TiSi2O6 in C2 | rigid-ion Morse (force field) | cell volume per atom 14.4 Å³/atom